First-principles data

Rb2PdTe2 in Immm, -1.5% biaxial strain in the (001) plane | PBE | ΔE vs. the undeformed cell 2.898 meV/atom | average in-plane stress (tensile positive) -0.853 GPa